crystal, method, plasma energy of the free electrons [eV]
L12 Rh₃Ti, "r²SCAN, from the optical spectrum", 6.19